Calculated properties

optB88-vdW//rev-vdW-DF2 gives the reaction Mo(PhEt)2* → Mo(PhEt)* + PhEt* on Mo(321) precovered with 0.6 PhEt per nm² (1.67 nm² cell, PhEt: ethylbenzene) (remark: the same calculation in rev-vdW-DF2 missed its lab check on clean surfaces' barriers; an adsorbate's ring lies on the surface, and has nearly left its metal) an activation barrier from the adsorbed reactant of 0.34 eV. HSE06 ΔSCF on r2SCAN geometries gives a complex of S incorporated on the As sublattice and Sn incorporated on the Ga sublattice (S_As–Sn_Ga) in cubic gallium arsenide (charge 0, atom: As with 3 Ga at 2.42 to 2.44 Å and 1 Sn at 2.68 Å, 2.7 Å from the defect) (remark: such values missed their lab check; one k-point can split like atoms by about 0.3 eV) a core-level As 3d binding-energy shift (relative to the perfect crystal) of -0.23 eV.